First-principles data

Within DFT (PBE), YFeNi4Se8 in F-43m (at 1.5 GPa) is found to have a unit cell dimension a of 10.44 Å, a ρ of 5.903 g cm⁻³, a mean nearest-neighbor separation of 2.453 Å, a minimum distance from Fe to its nearest neighbors of 2.443 Å, a maximum first-shell Fe–neighbour separation r_max of 2.443 Å and a relative volume variation of -2.053 %.